Task: estimate the ΔSCF with r²SCAN result for the C_B(-2,0) C_B(0,0) C_N(-1,-1) C_N(0,-1) defect in hBN.
Answer: triplet energy relative to the ground state 1.21 eV